Computed values

Calculations on BaPdGe3 (space group I4mm) (-1% uniaxial strain along [110]) with SevenNet-l3i5 (machine-learned potential) (remark: without LO-TO splitting) yield a highest optical phonon frequency at Γ of 180 cm⁻¹. Calculations on Pd4Ni (space group I4/mmm) (+2% uniaxial strain along [110]) with r2SCAN (remark: without LO-TO splitting) yield a highest optical phonon frequency at Γ of 235 cm⁻¹. With PET-MAD-S 1.6 (machine-learned potential), we obtain for ScNbO4 (space group Cmc21) (remark: without LO-TO splitting) a highest optical phonon frequency at Γ of 921 cm⁻¹. With MACE-MPA-0 (machine-learned potential), we obtain for Nb2CSb MAX phase (space group P63/mmc) (remark: without LO-TO splitting) a highest optical phonon frequency at Γ of 500 cm⁻¹. Calculations on Si3Ge2Sn (space group I-4m2) with PET-OMat-S (machine-learned potential) (remark: without LO-TO splitting) yield a highest optical phonon frequency at Γ of 444 cm⁻¹. Calculations on Pt2CuLi (space group Pmmm) with MACE-MPA-0 (machine-learned potential) (remark: without LO-TO splitting) yield a highest optical phonon frequency at Γ of 384 cm⁻¹. With rigid-ion Morse (force field), we obtain for Sr3Ti2ZrO9 (space group P-3m1) (remark: without LO-TO splitting) a highest optical phonon frequency at Γ of 899 cm⁻¹. With PBEsol, we obtain for CuAg (space group Fd-3m) (remark: without LO-TO splitting) a highest optical phonon frequency at Γ of 261 cm⁻¹.